DFT results

compound & symmetry & observed & method & modulus of elasticity in shear [GPa] & elastic modulus [GPa] \\
\hline
Ta5Re3 & P4/mmm, No. 123 & - & r2SCAN+rVV10 & 146 & 372 \\
Mg2Pd5Cd & Pbam, No. 55 & - & r²SCAN & 43 & 116 \\
CoRu5Al6 & Cmmm, No. 65 & - & r²SCAN & 116 & 293 \\
iron(II) oxide & I4/mmm, No. 139 & FeO (cubic, Fm-3m): shear modulus = 46.8 GPa (single crystal, isotropic average from single-crystal constants, nonstoichiometric wüstite, zero-pressure value of linear fit, GHz ultrasonic interferometry) & r2SCAN+U & 57 & 152 \\